When gaseous RhOBr2⁻ (anion of: dibromooxorhodium) is calculated with ωB97M-V//ωB97X-D3(BJ), the multiplicity of the electronic ground state is 3. We ran RPBE//rev-vdW-DF2 on CCN on Ir(111) (remark: the same calculation in rev-vdW-DF2 missed its lab check) and found that its formation energy relative to CH4(g), NH3(g) and H2(g) is 4.20 eV.